## SnCSi₂O₈ (Imm2, #44)
DFT-r2SCAN results
electron effective mass: 0.38 m_e

## PtNi₃Si₄ (R3, #146)
DFT-PBE results
density of states within about 0.2 eV of the Fermi level: 0.389 states/eV per atom

## MoReSe₄ (P-6m2, #187), at 3 GPa
DFT-PBE results
density of states within about 0.2 eV of the Fermi level: 0.489 states/eV per atom

## In₂AlPSb₂ (P3m1, #156)
DFT-PBE results
volume: 30.9 Å³/atom

## WMoSe₃Te, freestanding sheet, uniaxially strained in-plane by +1.5%, normal to a shortest lattice vector
HSE06@PBE results
calculated smallest direct gap: 1.762 eV

## ordered AlP₀.₅As₀.₅ (P3m1, #156)
DFT (LDA) results
density: 3.133 g/cm³
mean distance to the nearest neighbour: 2.384 Å
lattice constant a: 3.904 Å
lattice constant c: 19.26 Å
mean distance from the Al site to its 4 nearest neighbours: 2.397 Å

## MgSnO₂ (P4mm, #99)
r2SCAN+rVV10 results
electron effective mass: 0.49 m_e

## La₂ScAlO₆ (R-3, #148), (0001) biaxial strain, ε = -1.6%
BLYP results
remark: doubtful
hole mass (harmonic mean over directions): 1.764 m_e

## LiLaVO4 (P4/nmm), spins alternating (100) planes
r2SCAN+rVV10 results
volume: 11.5 Å³/atom

## Zr₄ZnGeC₂ (P-6m2, #187)
DFT-PBEsol results
density of states within about 0.2 eV of the Fermi level: 0.570 states/eV per atom

## ordered Sn₀.₁₂₅Si₀.₃₇₅Ge₀.₅ (P-4m2, #115), uniaxial strain ε = +1.6% along [001]
DFT-r2SCAN results
electron effective mass: 0.29 m_e

## Mn₂Co₃Pt₃ (P-4m2, #115)
MACE-MPA-0 (machine-learned potential) results
formation energy: -0.20 eV/atom

## Sb₂Te₃ (R-3m, #166)
PET-MAD-S 1.6+D3(BJ) (machine-learned potential) results
elastic constant C44: 21.22 GPa

## Th2CeO6 (Immm), +0.8% uniaxial strain along [001]
r2SCAN+D4 results
remark: doubtful
hole mass (harmonic mean over directions): 1.291 m_e

## HfWO₄ (Cmmm, #65), (001) biaxial strain, ε = -1%
r2SCAN+rVV10 results
density of states within about 0.2 eV of the Fermi level: 0.746 states/eV per atom

## Hf₄AuCuAl₆ (C2/m, #12)
DFT-PBEsol results
volume: 16.6 Å³/atom

## W2S3Se (P-6m2), P-6m2 order with 20% unlike pairs
SevenNet-l3i5 (machine-learned potential) results
remark: doubtful: it includes the strain energy of another functional's geometry
formation energy: -0.75 eV/atom

## MnRu₂CoGe₂ (P3m1, #156)
DFT (LDA) results
density of states within about 0.2 eV of the Fermi level: 0.497 states/eV per atom
spin polarisation near the Fermi level: 68.74 %
largest spin moment on one atom: 2.943 μB

## LaYGa₂O₆ (R32, #155)
DFT-PBEsol results
remark: doubtful: it includes the strain energy of another functional's geometry
formation energy: -2.71 eV/atom

## Ta₃SiC₄ (P-43m, #215), uniaxial strain ε = +2% along [001]
DFT-r2SCAN results
density of states within about 0.2 eV of the Fermi level: 0.500 states/eV per atom
energy relative to the unstrained cell: 2.923 meV/atom
uniaxial stress, positive in tension: 3.693 GPa

## MgSnO₃ (R-3, #148), in the unit cell of MgTiO₃
HSEsol results
calculated band gap: 4.88 eV
observed: MgSnO3 (phase not stated): optical gap = 3.38 eV (film, direct allowed, spray-deposited from 1:1 Mg:Sn solution, annealed at 500 C, Tauc plot)

## MgCd₂CoO₄ (Cm, #8), uniaxial strain ε = -1.5% along [001]
MACE-MPA-0 (machine-learned potential) results
energy relative to the unstrained cell: 0.953 meV/atom
uniaxial stress, positive in tension: -1.353 GPa

## CrGa₂O₄ (Fd-3m, #227)
DFT-PBEsol results
remark: not the ground state; doubtful: it includes the strain energy of another functional's geometry
formation energy: -1.67 eV/atom

## Cd₃SSe₂ (Cm, #8)
DFT-r2SCAN results
lattice constant a: 22.26 Å
lattice constant b: 4.283 Å
lattice constant c: 6.982 Å
density: 5.262 g/cm³
mean distance to the nearest neighbour: 2.594 Å
β of the conventional cell: 90.02 °